DFT results

| formula | symmetry | case | method | remark | result |
|---|---|---|---|---|---|
| Mg4Ru2AlIn | C2/m | - | DFT-PBEsol | - | ΔH_f -0.1 eV atom⁻¹ |
| (100)-oriented tetragonal GdTe2 surface | P4/nmm, #129 | 4.4 Å slab | HISS | doubtful | E_vac − E_CBM 5.2 eV |
| Ag2CuAsS4 | I-4 | Zn substituting for Ag (site 1 of 2), 1 in 10 | r2SCAN+D3(BJ)-ATM | - | calculated largest spacing between adjacent energy levels near the Fermi level 0.389 eV; calculated HOMO-LUMO gap 0.000 eV |
| tetragonal Pd7V | I4/mmm, #139 | - | SevenNet-l3i5 (machine-learned potential) | without LO-TO splitting | highest Γ-point phonon frequency 221 cm^-1 |
| (101)-oriented tetragonal CuRh5 surface | P4/mmm, #123 | 10.4 Å slab | r2SCAN+SOC | doubtful: it includes the strain energy of another functional's geometry | specific surface energy 2.4 J/m^2 |
| rhombohedral Cu3CaS3 | R-3, #148 | Sc on the Ca site (Sc_Ca), 1 of 8 replaced | r2SCAN+SOC | - | density of electronic states g(E) within roughly 0.4 eV on either side of the Fermi level 0.612 states/eV per atom |
| (100)-oriented monoclinic PtRu6 surface | C2/m, #12 | 13.3 Å slab | vdW-DF3-opt2 | doubtful: it includes the strain energy of another functional's geometry | specific surface energy 3.1 J/m^2 |
| tetragonal AlCo2Ta2Sb | I-42d, #122 | - | r2SCAN+rVV10 | - | hole effective mass (harmonic mean over directions) 0.672 m0 |